Compound & Symmetry & System & Functional & Remark & Result & lab value \\
\hline
CuP2 & P21/c & - & DFT (r2SCAN) & - & ρ$_{calc}$ 4.35 g/cm^3; E$_{compound}$ − E$_{competing}$ phases -23 meV atom⁻¹; cohesive energy 3.72 eV per atom & density 4.2 g/cm³ \\
V3CP & Cmcm & (130) surface & BEEF-vdW, on RPBE's structures & - & BEEF-vdW hydrogen adsorption energy E$_{ads}$ -0.61 eV & - \\
Sr3Si2As4 & C2/c & - & r²SCAN+rVV10 & - & bulk modulus 48 GPa & - \\
Ni$_{3}$Si (100) surface & I$\bar{4}$, no. 82 & NSP calculation & DFT (r2SCAN) & - & electron work function 4.9 eV & - \\
La$_{3}$AsO$_{6}$ & Cmc2$_{1}$, no. 36 & - & DFT (r2SCAN) & - & magnetic moment per atom 0.0 Bohr magnetons per atom & - \\
Zr$_{3}$S & P4$_{2}$/n, no. 86 & - & DFT (r2SCAN) & - & formation energy -0.9 eV per atom & - \\
K2NiF4-type SnBa$_{2}$O$_{4}$ & - & - & r²SCANh & - & calculated energy band gap 4.4 eV & - \\
Cu8In4Al4AsTe15 & P1 & - & HSEsol & - & magnetic moment per atom 0.0 Bohr magnetons per atom & - \\
IrFe$_{5}$Hf$_{6}$ & Cmmm, no. 65 & - & DFT (r2SCAN) & - & formation energy -0.3 eV per atom & - \\
Co$_{2}$NdB$_{2}$ & I4/mmm, no. 139 & - & DFT (r2SCAN) & - & formation energy -0.5 eV per atom & - \\
Bi$_{10}$Ba$_{11}$ & Immm, no. 71 & - & r²SCAN+rVV10 & - & modulus of rigidity (G) 17 GPa; Young's modulus E 43 GPa & - \\
AlAu$_{6}$Mg$_{8}$ & R$\bar{3}$, no. 148 & - & DFT (r2SCAN) & - & modulus of rigidity (G) 35 GPa; Young's modulus E 92 GPa & - \\
NbAlO$_{4}$ (111) surface & Pbcn, no. 60 & - & DFT (r2SCAN) & - & γ$_{surf}$ 1.2 J m-2 & - \\
Cs2AsTe3 & P21/c & - & r²SCAN+rVV10 & - & magnetic moment per atom 0.0 Bohr magnetons per atom & - \\
Sr3Ag2Ga9 & Immm & (123) surface & DFT (r2SCAN) & - & γ$_{surf}$ 0.8 J m-2 & - \\
AlFeLa$_{2}$O$_{6}$ & R$\bar{3}$, no. 148 & - & r²SCAN+U & - & magnetic moment per atom 0.0 Bohr magnetons per atom & - \\
In$_{3}$AgP$_{2}$Te$_{2}$ & P$\bar{4}$m2, no. 115 & cobalt interstitial defect ($\mathrm{Co_{i}}$) & r²SCAN+rVV10 & - & ΔM$_{tot}$ of the cell on adding one Co atom 2.87 μB & - \\
In$_{4}$Co$_{2}$Sc$_{5}$ & Pbam, no. 55 & - & DFT (r2SCAN) & - & volume per atom 20 Å³ per atom & - \\
HgGeB4C16N16 & P-3m1 & - & HSE06+D3 & - & calculated E$_{g}$^SOC 5.16 eV; ρ$_{calc}$ 1.95 g/cm^3; E$_{compound}$ − E$_{competing}$ phases 715 meV atom⁻¹ & - \\
layered perovskite K$_2$ZnF$_4$ & - & - & r²SCAN+rVV10 & - & electron density-of-states effective mass 0.52 mₑ; hole density-of-states effective mass 3.11 mₑ; closest approach in energy of the next band to the lowest conduction band in the vicinity of the CBM 2.84 eV; electron effective mass in the lightest direction 0.52 mₑ; electron effective mass in the heaviest direction 0.55 mₑ; absolute CBM offset between spin channels 0.00 eV & - \\
ordered MnGa$_{0.5}$Al$_{0.5}$ & Pmmm, no. 47 & - & DFT (r2SCAN) & - & magnetic moment per atom 0.0 Bohr magnetons per atom & - \\
Al$_{4}$NiCa & Cmcm, no. 63 & - & DFT (r2SCAN) & - & ρ$_{calc}$ 3.29 g/cm^3; E$_{compound}$ − E$_{competing}$ phases 25 meV atom⁻¹; cohesive energy 3.95 eV per atom; electronic density of states at the Fermi level N(E$_{F}$) 0.30 per eV per atom & - \\
PbLa3I3 & I4132 & (100) surface & DFT (r2SCAN) & - & adsorption energy of the undissociated CH$_{4}$ molecule with the r²SCAN meta-GGA -0.20 eV & - \\
Rb2SiTe5 & I4/mcm & - & hybrid DFT (HSE06) & - & calculated smallest direct gap 1.20 eV; calculated E$_{g}$^SOC 1.01 eV & - \\
Ga$_{31}$YO$_{48}$ & P1, no. 1 & - & r²SCANh & - & calculated E$_{g}$^SOC 4.19 eV; ρ$_{calc}$ 6.65 g/cm^3; E$_{compound}$ − E$_{competing}$ phases 97 meV atom⁻¹ & - \\
GaNi$_{14}$Cr & P4/mmm, no. 123 & - & DFT (r2SCAN) & - & formation energy 0.0 eV per atom & - \\
Li4GaGe & Amm2 & (010) surface & RPBE & - & energy of adsorption of CO (GGA-RPBE) -0.64 eV & - \\
Er2Sn2O7 & Fd-3m & - & hybrid DFT (HSE06) & 4f levels left out & calculated energy band gap 4.5 eV & - \\
MnLa$_{2}$Sb$_{4}$ & P$\bar{4}$m2, no. 115 & transition: Curie & DFT (r2SCAN) & - & magnetic disordering energy 14 meV per spin; local magnetic moment size in the magnetically disordered state relative to the ordered state 99 %; pressure change on spin disordering 0.0 GPa & - \\
ordered RhIn$_{0.75}$Ga$_{0.25}$ (103) surface & P4/mmm, no. 123 & - & DFT (r2SCAN) & - & γ$_{surf}$ 1.3 J m-2 & - \\
Al$_{3}$Zr$_{10}$Sb$_{3}$ & P$\bar{6}$2m, no. 189 & - & DFT (r2SCAN) & - & Wulff shape elongation 1; flatness of the equilibrium crystal shape 1.09; fraction of the Wulff shape covered by the predominant {hkl} family 36 %; average surface energy of the equilibrium crystal shape 1.661 J m-2; formation energy of a 5 nm nanoparticle -0.369 eV per atom; sphericity of the equilibrium crystal shape 0.96 & - \\
Li3V5O10 & P-1 & - & r²SCAN+U & - & modulus of rigidity (G) 69 GPa; Young's modulus E 167 GPa & - \\